Computed values

the Fe7Ni3 (11-2) surface (C2/m) was studied in r2SCAN, where its surface energy σ equals 2.30 J/m². CaMg2F6 (C2/m) was studied in HSE06, where its computed smallest direct gap equals 9.37 eV.